Simulation summary

crystal  space group  functional  remark  result
Mn6O7F5  Cm  r²SCAN+U  -  conduction-band effective mass 7.50 m0
BaAu₂ZnSn  I4̄m2  r2SCAN meta-GGA  -  average net Bader charge per Ba atom 1.34 e; average net Bader charge per Au atom -1.00 e; average net Bader charge per Zn atom 0.31 e; average net Bader charge per Sn atom 0.33 e
SrNi2BiSb  P21/m  HSE06 hybrid DFT  -  computed E_g 0.00 eV
CrMnCoGe  F4̄3m  r2SCAN meta-GGA  -  NN Cr–Co separation 2.51 Å; NN Cr–Mn separation 2.51 Å; NN Mn–Ge separation 2.51 Å
Mn₃Ge  Pmmn  r2SCAN meta-GGA  -  manganese 3d density of states at the Fermi energy per eV per manganese atom 0.57; germanium 4s density of states at the Fermi energy per eV per germanium atom 0.022; germanium 4p density of states at the Fermi energy per eV per germanium atom 0.20
K₃PmY₂S₆  C2/m  r²SCAN+rVV10  4f levels left out  computed E_g 2.62 eV
Y₂O₃  Pbca  r²SCAN shifted to the HSE06 gap  -  direct absorption onset at α = 1 μm⁻¹ 6.17 eV; computed onset energy in excess of the band gap E_g 0.07 eV; direct absorption onset at α = 10 μm⁻¹ 6.38 eV; α at 589 nm (direct transitions only) 0.00 per μm; η_max of an ideal 0.5 μm thick solar cell (direct transitions only) 0.0 %
Ca₂Pd₂Hg  Immm  r2SCAN meta-GGA  -  ε″ (interband, 3 eV) 6.7; ε″ (interband, 5 eV) 4.4